rev-vdW-DF2//r²SCAN+rVV10 gives the etch step (*Ge)GeF3 + Br(g) → *Ge• + GeBrF3(g) (Br• breaking the last Ge-Ge back bond; once the site has reacted with 2 F2) on Ge(110) with one F bonded to every outermost Ge atom (lateral cell area of 1.36 nm²) (remark: not checked against measurements; other bonds change too; without the halogen atom's spin-orbit coupling) an energy change of reaction, separated reactants to products after desorption of -1.79 eV and a reaction energy with products still adsorbed, relative to the separated reactants of -2.19 eV. optB88-vdW//rev-vdW-DF2 gives the reaction CH2CCHC(CH2)OH* → CH2CCHC(CH2)O* + H* on Ni/Si-terminated NiSi(010) (axes b < a < c) (remark: not checked against measurements) a ΔE<sub>rxn</sub> (species adsorbed separately) of -0.77 eV. r²SCAN on r²SCAN+rVV10 geometries predicts that the reaction Al-O + H2 → Al-H + H-O of one molecule with one Al-O bond in glassy Al<sub>3</sub>O<sub>3</sub>N (at one 1.78 Å bond picked for a low product, with the attacked Al bonded to 4 O and 1 N, and the leaving O to 3 Al at angles of 131° and 134° to the bond) (remark: the same calculation in r2SCAN+rVV10 missed its lab check on reaction energies; a learned potential made the glass; other bonds change too; the search is unsure in glasses with a metal; the attacked bond doesn't fully break) has an energy of reaction from the separated gas molecule and glass, negative when energetically favored of 0.39 eV. optB88-vdW//rev-vdW-DF2 gives AlH<sub>3</sub>Cl* + ZrCl<sub>3</sub>* → ZrHCl<sub>3</sub>* + AlH<sub>2</sub>Cl* over Al-terminated ZrAl<sub>3</sub>(110) in the D0_23 structure (remark: this method puts whole depositions too far uphill) a ΔE<sub>rxn</sub> (species adsorbed separately) of -0.86 eV. HSE06-D3(BJ)//r²SCAN+rVV10 predicts that the reaction O-H* + SiH2Me2 → O-SiHMe2* + H2 (first ligand exchange) on hydroxylated monoclinic HfO<sub>2</sub>(-111) surface bearing 2.3 terminal OH and 2.3 bridging OH per nm² (periodic cell with a 1.31 nm² cross section) (remark: not checked against measurements; other bonds change too) has a final-state energy with the by-product desorbed, referenced to the isolated reactants of -0.62 eV, a relative energy of the adsorbed product state before desorption (separated reactants = 0) of -0.78 eV and an energy change on desorption of the product molecule (adsorbed → gas) of 0.15 eV. rev-vdW-DF2 predicts that the reaction Mo(OH)Cl4* → MoCl4* + OH* on Si-terminated Mo5Si3(110) (remark: this method puts whole depositions too far uphill; a bond is so stretched that an adsorbate may be little more than its pieces) has a ΔE<sub>rxn</sub> (species adsorbed separately) of -0.46 eV. r²SCAN+rVV10//rev-vdW-DF2 predicts that the reaction Ir(EtCp)(cod)* + O* → Ir(cyclo[C(CH2CH2)CHCHCHCH])(cod)* + OH* on Ir(100) (cod: 1,5-cyclooctadiene) (remark: this method puts whole depositions too far uphill; an adsorbate's ring lies on the surface, and has nearly left its metal) has a ΔE<sub>rxn</sub> (species adsorbed separately) of -3.83 eV. RPBE//rev-vdW-DF2 gives Al(N(CH3)2)3* + RuF5* → Al(N(CH3)2)3F* + RuF4* on the Al/Ru-terminated RuAl(110) surface (remark: this method puts whole depositions too far uphill) a ΔE<sub>rxn</sub> (species adsorbed separately) of -1.14 eV. r²SCAN+rVV10//rev-vdW-DF2 predicts that the dissociation of adsorbed N<sub>2</sub>H<sub>4</sub> into 2 adsorbed NH<sub>2</sub> on Mo(110) at an acac precoverage of 2.3 nm⁻² (1.75 nm² cell, acac: acetylacetonate) (remark: not checked against measurements; the layer rearranges into a lower form than its reference; the layer has a lower arrangement that the search missed) has a ΔE<sub>rxn</sub> (species adsorbed separately) of -2.52 eV. r²SCAN+rVV10 gives the reaction O-H* + (O)2Zr(NEtMe)2* → (O)3Zr(NEtMe)* + HNEtMe (later ligand exchange; following O-H* + Zr(NEtMe)4 → O-Zr(NEtMe)3* + HNEtMe and then O-H* + O-Zr(NEtMe)3* → (O)2Zr(NEtMe)2* + HNEtMe; the grafted Zr is bonded to two O and one OH of the surface) on α-Al<sub>2</sub>O<sub>3</sub>(0001) hydroxylated to 15.3 bridging OH/nm² (periodic cell with a 1.37 nm² cross section) (remark: not checked against measurements) a ΔE<sub>rxn</sub> (to separated products) of 0.21 eV, an E<sub>rxn</sub> to the separated products, at the best site found of 0.14 eV, a surface reaction energy before desorption of the gaseous product of -0.66 eV and an energy change on desorption of the product molecule (adsorbed → gas) of 0.86 eV. r²SCAN+rVV10//rev-vdW-DF2 predicts that the surface reaction SiH<sub>3</sub>Cl* → SiH<sub>2</sub>Cl* + H* over CoSi(100) (Co/Si termination) at a Me-amd coverage of 3.2 per nm² (1.56 nm² cell, Me-amd: N,N'-dimethylacetamidinate) (remark: not checked against measurements; the surface itself rearranges; the layer rearranges into a higher form than its reference, and a lower one may exist; it may split as it lands; the layer rearranges into a lower form than its reference; the layer has a lower arrangement that the search missed; the slab's lower magnetic state isn't used) has a ΔE<sub>rxn</sub> (species adsorbed separately) of -0.65 eV. rev-vdW-DF2 predicts that the SiF<sub>4</sub>* → SiF<sub>3</sub>* + F* step on a RhSi(011) surface (MnP type, b < a < c) terminated by Si and precovered with 15.2 Si atoms per nm² (simulation cell of 1.58 nm² in the surface plane) (remark: not checked against measurements) has a ΔE<sub>rxn</sub> (species adsorbed separately) of -0.72 eV. optB88-vdW//rev-vdW-DF2 gives the reaction Hf(N(CH3)2)3(NH3)(Cp)* → Hf(N(CH3)2)2(NH3)(Cp)* + N(CH3)2* on Hf/N-terminated HfN(100) (remark: this method puts whole depositions too far uphill) a ΔE<sub>rxn</sub> (species adsorbed separately) of -0.58 eV. r²SCAN+rVV10//rev-vdW-DF2 predicts that the reaction TaH(NH2)Cp2* → TaHCp2* + NH2* on N-terminated ε-TaN(10-11) (remark: this method puts whole depositions too far uphill; an adsorbate's ring lies on the surface, and has nearly left its metal) has a ΔE<sub>rxn</sub> (species adsorbed separately) of -1.34 eV. rev-vdW-DF2//r²SCAN+rVV10 gives the etch step *PH2 + *PH → *P + PH3(g) (PH3 forming from PH2 and a neighbouring PH; once the site has reacted with 3 HCl) on bare GaP(110) (1.25 nm² cell) (remark: not checked against measurements; other bonds change too; the initial surface may have a lower form) a reaction energy (to the separated products, at the best site found) of 0.74 eV. r²SCAN+rVV10//rev-vdW-DF2 gives the reaction Al(iPr-amd)I* → AlI* + iPr-amd* on Al/Cu-terminated θ-CuAl2(101) (iPr-amd: N,N'-diisopropylacetamidinate) (remark: this method puts whole depositions too far uphill) a ΔE<sub>rxn</sub> (species adsorbed separately) of 0.47 eV. HSE06-D3(BJ)//r²SCAN+rVV10 predicts that the etch step H2O2(g) → H2O (near the surface, with no covalent bond to it) + O (on the site's neighbour Ge and a further Ge), with the surface's Ge-Ge parted (the first reaction of H2O2 near the Si-Ge back bond of (*Ge)(*GeH)(*Si)SiH) on Si<sub>0.5</sub>Ge<sub>0.5</sub>(100)-(2×1):H (one H per dimer atom) (near the site: one Ge that starts bonded to Si at 2.40, Ge at 2.43, Ge at 2.45 and Ge at 2.45 Å, 1.22 nm² cell) (remark: not checked against measurements; a structure isn't fully relaxed; its electronic state is in doubt; one random arrangement of the alloy) has a relative energy of the product (separated reactants = 0) of -1.08 eV. r²SCAN+rVV10 gives the reaction Si-O + HBr → Si-Br + H-O of one molecule with one Si-O bond in glassy MgSiO<sub>3</sub> (one reaction site chosen for a low transition state: 1.64 Å bond, attacked Si 4-fold coordinated by O, leaving O linked to 2 Si and 1 Mg, making angles of 124° and 130° with the bond) (remark: this method missed its lab check on reaction energies; a learned potential made the glass; other bonds change too; the search is unsure in glasses with a metal) an energy of reaction from the separated gas molecule and glass, negative when energetically favored of 1.80 eV. rev-vdW-DF2 predicts that the reaction SiH2Cl2* → SiHCl2* + H* on Si-terminated IrSi(011) (axes b < a < c) precovered with 2.5 CH2CHCH2 per nm² (simulation cell of 1.57 nm² in the surface plane) (remark: not checked against measurements) has a ΔE<sub>rxn</sub> (species adsorbed separately) of -1.48 eV. rev-vdW-DF2 on r²SCAN+rVV10 geometries gives the reaction In-O + H2S → In-SH + H-O of one molecule with one In-O bond in glassy InGaZnO<sub>4</sub> (one site picked for a low TS, d(In–O) = 2.09 Å, CN(attacked In) = 5 O, CN(leaving O) = 1 Zn + 2 In, angles to the bond at O = 93°, 132°) (remark: the same calculation in r2SCAN+rVV10 missed its lab check on reaction energies; a learned potential made the glass; other bonds change too; the search is unsure in glasses with a metal; the molecule falls apart with next to no barrier; includes a lasting rearrangement of the glass) an energy of reaction from the separated gas molecule and glass, negative when energetically favored of 0.35 eV. PBE0-D3(BJ) on r²SCAN+rVV10 geometries gives the reaction Nb-O + HBr → Nb-Br + H-O of one molecule with one Nb-O bond in amorphous Nb2O5 (at one 2.01 Å bond picked as typical, with the attacked Nb bonded to 5 O, and the leaving O to 2 Nb at an angle of 141° to the bond) (remark: the same calculation in r2SCAN+rVV10 missed its lab check on reaction energies; a learned potential made the glass; other bonds change too; the search is unsure in glasses with a metal; the molecule splits at another bond first; the attacked bond doesn't fully break) an energy of reaction from the separated gas molecule and glass, negative when energetically favored of 0.00 eV. r²SCAN+rVV10//rev-vdW-DF2 predicts that the Si<sub>2</sub>H<sub>6</sub>* → 2 SiH<sub>3</sub>* step on the Si-terminated NiSi<sub>2</sub>(111) surface at a precoverage of 5.2 CH<sub>2</sub>CHCH<sub>2</sub> per nm² (simulation cell of 1.15 nm² in the surface plane) (remark: not checked against measurements; the surface itself rearranges; the layer rearranges into a lower form than its reference; the layer has a lower arrangement that the search missed; the search may have missed a lower arrangement of the layer) has a ΔE<sub>rxn</sub> (species adsorbed separately) of -0.42 eV. PBE0-D3(BJ) on r²SCAN+rVV10 geometries gives the reaction S-S + H2 → S-H + H-S of one molecule with one S-S bond in amorphous GeS2 (lowest found in a search over such bonds) (remark: the same calculation in r2SCAN+rVV10 missed its lab check on reaction energies; a learned potential made the glass) an energy of reaction from the separated gas molecule and glass, negative when energetically favored of -1.30 eV. rev-vdW-DF2 predicts that the reaction CH2NH2* → CH2* + NH2* on Al/Cu-terminated η2-CuAl(001) (axes b < c < a) (remark: not checked against measurements) has a ΔE<sub>rxn</sub> (species adsorbed separately) of -0.39 eV. rev-vdW-DF2 predicts that the reaction Ti(NH3)CpCl* → Ti(NH3)(Cp)* + Cl* on N/Ti-terminated TiN(100) (remark: this method puts whole depositions too far uphill) has a ΔE<sub>rxn</sub> (species adsorbed separately) of 0.82 eV. RPBE//rev-vdW-DF2 gives the reaction HCOOH* → COOH* + H* on Rh(111) precovered with 3.0 PF3 per nm² (1.01 nm² cell) (remark: not checked against measurements) a ΔE<sub>rxn</sub> (species adsorbed separately) of -0.41 eV. r²SCAN+rVV10 predicts that the etch step *TiCl2 + *O + HF(g) + HF(g) → *TiCl2-F + *O-H + HF(g), where F is shared with Ti (HF splitting its H-F bond over TiCl2 and O, with a second HF as the proton's relay) on (110)-oriented rutile TiO<sub>2</sub> whose chlorinated surface holds 2.6 terminal and 2.6 bridging Cl ligands per square nanometre (site containing one Ti center with initial ligands O (1.83, 1.84, 1.96, 2.01 Å) and Cl (2.47, 2.50 Å), 1.15 nm² slab cell) (remark: not checked against measurements; includes the strain of a crowded layer; other bonds change too; sensitive to the slab's thickness; the product isn't quite the equation's) has an energy change of reaction, separated reactants to products after desorption of -0.64 eV, a reaction energy with products still adsorbed, relative to the separated reactants of -1.74 eV and an energy of the desorbed gaseous product relative to its adsorbed state of 1.10 eV. rev-vdW-DF2 predicts that the reaction SiHOC(CH3)(CHC(CH3)(O))* → acac* + SiH* on Co/Si-terminated CoSi2(110) (acac: acetylacetonate) (remark: not checked against measurements) has a ΔE<sub>rxn</sub> (species adsorbed separately) of -0.24 eV. RPBE//r²SCAN+rVV10 gives the etch step (*Ge)2(*GeF)SiF + F2(g) → (*Ge)(*GeF)SiF2 + *GeF (F2 breaking the Si-Ge back bond; Ge in place of three of the site's Si neighbours) on (2×1)-reconstructed Si(100) surface with each dimer atom capped by a single F (periodic slab with a lateral area of 1.18 nm²) (remark: not checked against measurements) a relative energy of the product (separated reactants = 0) of -5.56 eV. optB88-vdW//rev-vdW-DF2 predicts that CH<sub>3</sub>CH* dissociation to CH<sub>3</sub>* + CH* on Ni<sub>2</sub>Al<sub>3</sub>(10-11)-Al (remark: not checked against measurements) has a ΔE<sub>rxn</sub> (species adsorbed separately) of -1.04 eV. RPBE//rev-vdW-DF2 gives the step with initial state CF* and final state C* + F* on Pt (111) (remark: not checked against measurements) a ΔE<sub>rxn</sub> (species adsorbed separately) of 1.23 eV. r²SCAN+rVV10 predicts that the reaction Si-O + NH3 → Si-NH2 + H-O of one molecule with one Si-O bond in B-doped silica glass with B/Si = 4/15 (simulated as Si<sub>30</sub>B<sub>8</sub>O<sub>72</sub>) (one representative site, d(Si–O) = 1.61 Å, ∠Si–O–Si = 148°, attacked Si bound to 4 O, leaving O to 2 Si) (remark: this method missed its lab check on reaction energies; the glass is a bond-switching model) has an energy of reaction from the separated gas molecule and glass, negative when energetically favored of 1.05 eV.